indium aluminum oxide InAlO3 (Cm, No. 8), -2.25% uniaxial strain along [001], other dimensions held; PBE (remark: doubtful); hole conductivity effective mass (directional harmonic mean): 3.520 m_e